Simulation summary

amorphous 2:3:1 indium-gallium-zinc oxide, O atom (bonded to 2 In and 1 Ga at 1.84 to 2.12 Å), defect-free, melt-quenched sample 8 / r2SCAN with semicore states (remark: such values missed their lab check; a learned potential made the glass) / ¹⁷O C_Q 5.07 MHz
Ta$_{4}$N$_{5}$ (I4/m), lanthanum substitutional on tantalum (La$_{Ta}$) / optB86b-vdW on r2SCAN geometries (remark: not checked against measurements) / defect formation energy of dissolved La, chemical potentials fixed by bulk La and bulk Ta 2.52 eV
amorphous 3:2:1 indium-gallium-zinc oxide, O atom (bonded to 1 In, 1 Ga and 1 Zn; 3.98 Å from the defect) at an O vacancy (charge 0; the missing O was bonded to 2 In, 1 Ga and 1 Zn; nearest metals Zn at 1.5 Å, Ga at 1.7 Å, In at 2.2 Å, In at 2.7 Å and In at 3.2 Å) / r2SCAN (remark: such values missed their lab check; a learned potential made the glass) / ¹⁷O C_Q 6.66 MHz / quadrupole asymmetry parameter η 0.53
a-InGaO (In:Ga = 1:2), O atom (bonded to 1 In and 3 Ga; 2.91 Å from the defect) at an O vacancy holding one H (charge +1; as H on metal; the missing O was bonded to 3 In and 1 Ga; nearest metals Ga at 1.9 Å, In at 2.1 Å, In at 2.3 Å, In at 2.7 Å and In at 3.6 Å) / r2SCAN (remark: not checked against measurements; a learned potential made the glass; without the cell's charged background, about 0.2 eV higher per unit of positive charge; with the core hole its sign may differ) / initial-state O 1s core-level shift (CLS) from the mean O binding energy in the defect-free film 0.10 eV / initial-state contribution to the O 1s binding energy shift, referenced to the same atom with no defect present 0.04 eV
a-InGaO (In:Ga = 2:1), O atom (bonded to 1 In and 2 Ga; to 2 In and 2 Ga without the defect; 3.16 Å from the defect) at two interstitial H from a split H2 (charge 0; as one H on metal and a hydroxyl; the metals nearest to either H are In at 1.7 Å, Ga at 2.5 Å, In at 2.7 Å, In at 2.8 Å and In at 3.0 Å) / r2SCAN (remark: such values missed their lab check; a learned potential made the glass) / ¹⁷O C_Q 5.13 MHz / quadrupole asymmetry parameter η 0.69
TaBr$_{5}$* → TaBr$_{4}$* + Br* over Al-terminated Al$_{3}$Ta(110) in the presence of 3.6 CH$_{3}$CH(CH$_{2}$)CH$_{3}$ per nm², slab cell with a surface area of 1.4 nm² / r2SCAN+rVV10//rev-vdW-DF2 (remark: the same calculation in rev-vdW-DF2 missed its lab check on clean surfaces' barriers; the layer rearranges into a higher form than its reference, and a lower one may exist; any barrier to entering the layer is left out) / TS energy vs. gas-phase reactant -0.10 eV
amorphous HfO$_{2}$/amorphous In$_{3}$GaZn$_{2}$O$_{8}$ heterostructure, Zn atom (bonded to 5 O at 1.89 to 2.25 Å; 3.0 Å from the defect's centre; 1.1 Å into the amorphous In3GaZn2O8 from the interface) at an O vacancy with added NH (charge +6; 0.7 Å into the amorphous In3GaZn2O8 from the interface) in a stack / PBEsol ΔSCF on HSE06 geometries (remark: atoms' shifts narrowly missed their lab check; one small model of the interface; includes a wider rearrangement of the stack; atoms move off their sites; the passivant doesn't stay bonded at the defect; a lower structure may be missing) / defect-induced shift in the Zn 2p binding energy of the same atom 1.36 eV / Zn 2p initial-state shift referenced to the same atom without the defect 1.30 eV / ΔE$_{B}$^final(Zn 2p), screening term only, vs. the same atom without the defect 0.06 eV
beta-Si$_{3}$N$_{4}$, carbon substitutional on silicon complexed with the nitrogen vacancy (C$_{Si}$–V$_{N}$), N site surrounded by 3 Si atoms averaging 1.74 Å away, m$_{tot}$(q = -1) = 0 μB, m$_{tot}$(q = -2) = 1 μB, q = -2 not in its ground-state configuration / HISS (remark: such values missed their lab check) / energy released on relaxing charge state -1 from the equilibrium geometry of charge state -2 to its own 1.05 eV / electron–phonon coupling strength (Huang–Rhys factor) in charge state -1, from the geometry of charge state -2 19 / effective phonon energy ħΩ in charge state -1, along the -1/-2 configuration coordinate 47 meV / energy released on relaxing charge state -2 from the equilibrium geometry of charge state -1 to its own 0.88 eV / electron–phonon coupling strength (Huang–Rhys factor) in charge state -2, from the geometry of charge state -1 17 / effective phonon energy ħΩ in charge state -2, along the -1/-2 configuration coordinate 43 meV